{"formula": "clean Si(001)-(2×1)", "case": "reaction SiCl2(g) → SiCl2* (addition to dangling bonds; the Si atom bridges the two sites) at neighbouring atoms of two dimers in one row (bare Ge and bare Ge), 2.36 nm² slab cell", "xc": "r2SCAN+rVV10", "remark": "a state with two lone dangling bonds may have a lower, spin-polarized form", "difference in zero-point energy between the product and the separated reactants (product minus reactants) [eV]": 0.07}
{"formula": "Ge₀.₈₇₅Sn₀.₁₂₅(001)-(2×1) with H background coverage around the reaction site, fully strained to Ge (−1.9%)", "case": "reaction Cl* + H* → HCl(g) (recombinative desorption) at neighbouring atoms of two dimers in one row (Ge-Cl and Ge-H), 2.56 nm² slab cell", "xc": "r2SCAN+rVV10", "remark": "one random arrangement of the alloy", "ΔZPE of reaction (to separated products) [eV]": -0.06}
{"formula": "hydrogenated amorphous silicon nitride (SiN:H) with 20% H (modelled as Si44N62H26)", "case": "reaction Si-H + H2 → Si-H + H2 of one molecule with one Si-H bond, at one 1.49 Å bond picked for a low transition state, with the attacked Si bonded to 1 H and 3 N, and the leaving H to 1 Si", "xc": "r2SCAN+rVV10", "remark": "the glass is a bond-switching model; an exchange, so it measures only a rearrangement of the glass", "ZPE correction to the reaction energy (relative to the free gas and the empty glass, by-product removed to the gas phase) [eV]": 0.00}
{"formula": "otherwise Cl-covered Si(001)-(2×1) with SB steps (rebonded)", "case": "reaction Br* + H* → HBr(g) (recombinative desorption) at two neighbouring rebonded atoms at a step's foot (Si-Br and Si-H), 4.73 nm² slab cell", "xc": "r2SCAN+rVV10", "ΔZPE of reaction (to separated products) [eV]": -0.09}
{"formula": "α-cristobalite SiO2(101) with 4.9 single silanols per nm²", "case": "reaction O-Hf(OEt)3* → O-HfH(OEt)2* + MeCH=O (β-hydride elimination; following O-H* + Hf(OEt)4 → O-Hf(OEt)3* + EtOH; the grafted Hf is bonded to one O and one OH of the surface), 1.63 nm² cell", "xc": "r2SCAN+rVV10", "ΔZPE of reaction (to separated products) [eV]": -0.22}
{"formula": "a-La₂Si₂O₇", "case": "reaction La-O + H2O → La-OH + H-O of one molecule with one La-O bond, attack at La 7-fold coordinated by O, leaving O 3-fold coordinated by La at 109° and 110° to the reacting bond, one 2.36 Å bond chosen for low product energy", "xc": "r2SCAN+rVV10", "remark": "a learned potential made the glass; other bonds change too; the molecule falls apart with no barrier; the attacked bond doesn't fully break", "ZPVE contribution to the reaction energy ΔEr (w.r.t. the gas-phase reactant and guest-free glass) [eV]": 0.09}
{"formula": "five-coordinate site of α-AlF₃(011̄2)", "case": "ligand transfer F* + GeCl4 → Cl* + GeFCl3, which hands Cl to a top Al atom (originally bonded to 5 F), lateral cell area of 1.92 nm²", "xc": "r2SCAN+rVV10", "remark": "the ligand ends on another atom", "reaction ZPE change, ΔZPE_rxn (separated products minus separated reactants) [eV]": -0.01}
{"formula": "amorphous Si₃N₄ with 4.3 × 10¹⁴ F/cm² and 4.3 × 10¹⁴ NH/cm²", "case": "etch step (*N)SiF3 + H(g) → *N• + SiHF3(g) (H• breaking the last Si-N back bond, from the Si side; once the site has reacted with 2 HF), at a site with one Si that starts bonded to F at 1.57, F at 1.58, F at 1.58 and N at 1.67 Å, whose 1.67 Å bond breaks, 1.16 nm² cell", "xc": "r2SCAN+rVV10", "remark": "its edge-sharing tetrahedra may be unusually reactive; one patch of a glass that a learned potential made; one site of one small amorphous model; the surface is metastable, as it has a lower form", "zero-point correction ΔE_ZPE to the energy of reaction from isolated reactants to isolated products [eV]": 0.14}
{"formula": "4H-polytype SiC, (0001̄) surface with bilayer steps, remaining dangling bonds terminated by H", "case": "reaction C2H4(g) → C2H4* (addition to dangling bonds; one C atom bonds to the bare site) at a bare Si atom at a step's edge, H* on an Si next to the site, 2.62 nm² cell", "xc": "r2SCAN+rVV10", "difference in zero-point energy between the product and the separated reactants (product minus reactants) [eV]": 0.02}
{"formula": "(110) surface of germanium with every outermost atom terminated by a single hydrogen atom", "case": "etch step (*Ge)(*GeH)2GeH + H(g) → (*GeH)2GeH2 + *Ge• (H• breaking the Ge-Ge back bond), periodic slab with a lateral area of 1.36 nm²", "xc": "r2SCAN+rVV10", "ΔE_ZPE for forming the product from the separated reactants [eV]": 0.19}
{"formula": "bare θ-TaN(0001), ending in Ta", "case": "etch step Cl2(g) → 2 Cl (each on 3 Ta) (Cl2 breaking its Cl-Cl bond), lateral cell area of 0.89 nm²", "xc": "r2SCAN+rVV10", "remark": "its electronic state is in doubt; the surface is metastable, as it has a lower form", "reaction ZPE change, ΔZPE_rxn (product minus separated reactants) [eV]": 0.04}
{"formula": "amorphous SiO₂ network averaging 1/6 OH group per Si atom (model stoichiometry Si₃₆O₇₅H₆)", "case": "reaction Si-OH + H2O → Si-OH + H2O of one molecule with one Si-OH bond, at one typical 1.62 Å bond of the attacked SiO4 unit, leaving O attached to 1 H and 1 Si, its other bond at 118° to this one", "xc": "r2SCAN+rVV10", "remark": "the glass is a bond-switching model; an exchange, so it measures only a rearrangement of the glass", "ZPE correction to the reaction energy (relative to the free gas and the empty glass, by-product removed to the gas phase) [eV]": 0.00}